DFT results

At the optB88-vdW level, the Al_Pb defect in lead hafnium titanium oxide (Pb2HfTiO6) (P4mm, tetragonal) (substituted fraction x = 1/8) (remark: doubtful: it includes the strain energy of another functional's geometry) shows a substitution energy E_sub of -0.58 eV.

According to HSE06 hybrid DFT, indium aluminum nitride (InAl5N6) (P3m1, trigonal) has a computed maximum bandgap in the neighbourhood of the Fermi energy of 2.641 eV and a computed energy gap between occupied and unoccupied states of 2.641 eV.